* RbSiN2H in #29: r²SCAN+rVV10 ρ_calc 3.77 g/cm3, formation energy ΔEcp relative to the most competing phases 0 meV per atom, cohesive energy 4.33 eV atom⁻¹
* BaAlBO4 in #173: r²SCAN ρ_calc 4.46 g/cm3, formation energy ΔEcp relative to the most competing phases 29 meV per atom, cohesive energy 6.40 eV atom⁻¹
* Ba2CuAs in #166: r²SCAN ρ_calc 4.49 g/cm3, cohesive energy 3.34 eV atom⁻¹
* ScNi3Ru3P4 in #6: GGA-PBEsol ρ_calc 7.79 g/cm3, density of states at the Fermi energy 0.48 per eV per atom
* LiMgPtSn in F-43m: r²SCAN ρ_calc 8.59 g/cm3, cohesive energy 3.77 eV atom⁻¹, density of states at the Fermi energy 0.26 per eV per atom
* ThRh2 in #194: GGA-PBE ρ_calc 12.60 g/cm3, formation energy ΔEcp relative to the most competing phases 12 meV per atom, cohesive energy 6.71 eV atom⁻¹, density of states at the Fermi energy 0.24 per eV per atom
* GaAlSiO5 in #2: r²SCAN ρ_calc 4.43 g/cm3, formation energy ΔEcp relative to the most competing phases 26 meV per atom, cohesive energy 5.96 eV atom⁻¹
* chalcopyrite zinc tin diphosphide: r²SCAN+rVV10 ρ_calc 4.56 g/cm3, formation energy ΔEcp relative to the most competing phases -31 meV per atom, cohesive energy 3.32 eV atom⁻¹ [experiment: density 4.53 g/cm³ (chalcopyrite, from lattice constants)]
* Y2Cu5As5 in #139: GGA-PBE ρ_calc 7.04 g/cm3, formation energy ΔEcp relative to the most competing phases 30 meV per atom, cohesive energy 3.93 eV atom⁻¹, density of states at the Fermi energy 0.18 per eV per atom
* D022 MoNi3: r²SCAN ρ_calc 9.77 g/cm3, formation energy ΔEcp relative to the most competing phases 28 meV per atom, cohesive energy 4.92 eV atom⁻¹, density of states at the Fermi energy 0.75 per eV per atom
* Cd2OCl2 in #164: r²SCAN+rVV10 ρ_calc 5.41 g/cm3, cohesive energy 2.93 eV atom⁻¹
* Hf2Bi in #12: r²SCAN+rVV10 ρ_calc 12.68 g/cm3, formation energy ΔEcp relative to the most competing phases 43 meV per atom, cohesive energy 5.50 eV atom⁻¹, density of states at the Fermi energy 0.56 per eV per atom